Computed values

| Formula | Symmetry | Method | Remark | Hole mass (harmonic mean over directions) [m_e] |
|---|---|---|---|---|
| SbAlP2 | Cm, #8 | DFT-PBE | doubtful | 0.545 |